DFT results

An ordered monolayer of the amine C4H11N (R-NH2 → RNH2*, R = butyl) on pristine (100) facet of Cu (2-molecule cell, 5.26 molecules/nm²) was studied in rev-vdW-DF2, where its number of gauche bonds in the tails equals 0 per cell, its mean number of bonds to the surface equals 1 per molecule and its mean bond length from the molecule's N to the surface's Cu equals 2.18 Å.